Simulation summary

Compound & Space group & Case & Functional & Remark & Result \\
\hline
otherwise clean GaN(10-10) with one Sc atom in the nearest like top site that isn't bonded to the site & - & reaction NH3(g) + CH3* → NH2* + CH4(g) (exchange with a surface group; the molecule's H atom bonds to the surface group's C atom, and the rest of the molecule stays on the surface) at a surface Ga atom, H bonded to a neighbouring N, A = 1.32 nm² per cell & transition-state theory on rev-vdW-DF2//r2SCAN+rVV10 & not checked against measurements; the barrier may be largely the molecule's release from another site & log10 of the rate of crossing the barrier in s⁻¹ (from the gas at 1 Torr, per free site, 700 °C) 0.4; log10 of the rate of crossing the barrier in s⁻¹ (from the gas at 1 Torr, per free site, 900 °C) 0.7; log10 of the rate of crossing the barrier in s⁻¹ (from the gas at 1 Torr, per free site, 1100 °C) 0.8; log10 of the rate constant of crossing the barrier in s⁻¹ (from the adsorbed state, 700 °C) 4.7; log10 of the rate constant of crossing the barrier in s⁻¹ (from the adsorbed state, 900 °C) 6.0; log10 of the rate constant of crossing the barrier in s⁻¹ (from the adsorbed state, 1100 °C) 7.0 \\
reaction 1/3 AlH3(N(CH3)3)(g) + 1/2 [RhCl(CO)2]2(g) → Rh(s) + 1/3 AlCl3(g) + 1/3 N(CH3)3(g) + 2 CO(g) + 1/2 H2(g) & - & - & r2SCAN+rVV10//rev-vdW-DF2 & this method missed its lab check, putting depositions too far uphill & electronic reaction energy 0.78 eV; reaction free energy with each gas at 1 bar (200 °C) -0.88 eV; reaction free energy with each gas at 1 bar (300 °C) -1.19 eV; reaction free energy with each gas at 1 bar (400 °C) -1.50 eV \\
rutile tin dioxide & - & scandium substituting for tin (Sc_Sn), charge +1, spin 1, about C2v symmetry, nucleus: Sn with 6 O at 2.01 to 2.18 Å, 2.18 Å from the atom with the most spin, mean of 2 alike & HSE06 & the isotropic part lacks core polarization & principal ¹¹⁹Sn hyperfine value (smallest in size) 50.0 MHz; principal ¹¹⁹Sn hyperfine value (middle in size) 53.1 MHz; principal ¹¹⁹Sn hyperfine value (largest in size) 60.0 MHz \\
layered hexagonal (held flat) AlN with Be on 4.17% of the cation sites and Zr on 4.17% of the cation sites & - & stress-free, one quasi-random Al44Be2Zr2N48 cell & r2SCAN+rVV10 & - & volume per cation site 19.68 Å³; c/a ratio 1.270 \\
ZnInGaO4 & R3m & Si on Ga's site, ordered model, charge +1, no free-carrier scattering, 1e20 defects/cm³ & r2SCAN + T-matrix and Boltzmann transport & this method missed its lab check on dopants that give free carriers; the defect's scattering is probably a little low; the real, disordered material conducts heat much less well & lattice thermal conductivity at 300 K (along c) 16.6 W/(m K) \\
interstitial O in amorphous In-Ga oxide (In:Ga = 1:5) & - & at a site where it rests at charge 0 as a peroxide ion, with O bonded to Ga at 1.86 Å, Ga at 2.35 Å, and O bonded to Ga at 2.04 Å, Ga at 2.19 Å, In at 2.32 Å & HSE06 (relaxed in HSE06) & a learned potential made the glass; not checked against measurements, and a related check on crystals missed; the RPA puts such levels lower in energy; one site in one model; includes a lasting rearrangement of the glass & transition level below conduction band (0/-2) 1.40 eV \\
a Ge dangling bond (backed by three Ge) with added Cl near the interface of GeO2 on Ge(001) & - & 0.8 Å into the Ge from interface 1 & r²SCAN & one site in one model; shallow levels aren't counted; a lower structure may be missing & stable charge across the gap of Ge 0.00 e \\
monoclinic zirconia & - & niobium-yttrium pair (Nb_Zr–Y_Zr), charge -1, spin 1/2, about C1 symmetry, nucleus: O with 1 Zr at 2.01 Å, 1 Nb at 2.03 Å and 1 Y at 2.29 Å, 2.03 Å from the atom with the most spin & r2SCAN on HSE06 geometries & - & quadrupole coupling eQVzz/h of ¹⁷O -1.65 MHz; net spin on the atom (in its Voronoi cell) 0.034 electrons \\
SiHCl3* → SiHCl2* + Cl* on the Si-terminated tetragonal MoSi2(112) surface with 2.4 (CH3)3CN/nm² preadsorbed & - & simulation cell of 1.65 nm² in the surface plane & optB88-vdW//rev-vdW-DF2 & the same calculation in rev-vdW-DF2 missed its lab check on clean surfaces' barriers; the barrier may be too low, as DFT didn't follow the whole path & activation barrier from the adsorbed reactant 1.56 eV; energy of the transition state relative to the gas-phase reactant 1.04 eV \\
pristine Ru(0001) & - & N atom (bonded to 2 C and W) of intact adsorbed W(NtBu)2(NMe2)2, adsorbed at an areal density of 0.63/nm² & PBEsol ΔSCF on r2SCAN+rVV10 geometries & not checked against measurements; partly dissociated, with a bond stretched by over 18%; at best metastable, as a reacted form is lower & core-level N 1s binding-energy shift (relative to N bonded to 2 C and W in gaseous W(NtBu)2(NMe2)2, after adding the adsorbate-free surface's work function) -0.08 eV \\
Ge(111) with a full Cl monolayer, one per outermost Ge, plus 0.8 adsorbed O per nm² & - & reaction H2O(g) → O(surface) + H2(g), lateral cell area of 1.25 nm² & HSE06//r2SCAN+rVV10 & r2SCAN+rVV10 missed its lab check on metals; a rebuilt layer, which a real surface needn't reach & mean reaction energy (from zero up to this coverage) 1.31 eV \\
one O atom on free-standing monolayer h-BN with a four-atom hole (one N and its three neighbours) whose 6 rim atoms are replaced by O & - & at the transition state for passing through & r2SCAN+rVV10 & the top is that of leaving the landing site, not of the opening itself; changing places with one of the sheet's atoms may be far easier; within the noise & harmonic wavenumber of the guest with the sheet held still (2nd highest mode) 69 cm-1; harmonic wavenumber of the guest with the sheet held still (3rd highest mode, negative if imaginary) -29 cm-1 \\
N2H4* → 2 NH2* step on Mo(110) bearing an adlayer of 3.6 PF3/nm² & - & simulation cell of 1.12 nm² in the surface plane & harmonic transition-state theory on RPBE//rev-vdW-DF2 & - & log10 of the forward rate constant in s⁻¹ (200 °C) 10.1; log10 of the forward rate constant in s⁻¹ (300 °C) 10.7; log10 of the forward rate constant in s⁻¹ (400 °C) 11.1; log10 of the backward rate constant in s⁻¹ (300 °C, per site at unit coverages) -13.0 \\
HF attack on an AlF2(H2O)-OAl(OH)2(H2O) cluster representing Al2O3 with Al–O bond rupture in aqueous medium & - & pathway with the entering group first bound to the metal, at 1 M etchant with 3 more explicit waters & ωB97M-V/C-PCM//B3LYP-D4 & this method missed its lab check; includes the metal's uptake of water; the metal may hold too few waters; forms with a further bridge, which can be much lower, were left out & Gibbs energy of the reactant complex relative to the separated reactants (25 °C) -44.2 kJ/mol; Gibbs energy of the first transition state relative to the separated reactants (Al-F forms, 25 °C) -16.4 kJ/mol; Gibbs energy of the intermediate relative to the separated reactants (with the bond whole and a new group other than water on the metal, 25 °C) -66.8 kJ/mol; Gibbs energy of the second transition state relative to the separated reactants (Al-O breaks, 25 °C) -32.9 kJ/mol; Gibbs energy of the product complex relative to the separated reactants (25 °C) -50.9 kJ/mol \\
clean anatase TiO2(101) & - & F atom (in C4F6; bonded to C; F-C 1.30 Å) of reacted hexafluorobutadiene (rearranged), adsorbed at an areal density of 0.86/nm² & HSE06 ΔSCF on r2SCAN+rVV10 geometries & not checked against measurements; other products may be lower & core-level F 1s binding-energy shift (relative to F bonded to C in gaseous C4F6, F-C 1.35 Å) 0.69 eV \\
β-Ga2O3 & C2/m & Pb on Ga's site, octahedral Ga site, charge +1, no free-carrier scattering, 1e20 defects/cm³, axes b < c < a & HSE06 (partly with r2SCAN force constants) + T-matrix and Boltzmann transport & the same calculation in r2SCAN missed its lab check on dopants that give free carriers; the defect's scattering is probably a little low & lattice thermal conductivity at 300 K (along a) 9.70 W/(m K); lattice thermal conductivity at 300 K (along b) 15.7 W/(m K); lattice thermal conductivity at 300 K (perpendicular to a and b) 12.7 W/(m K) \\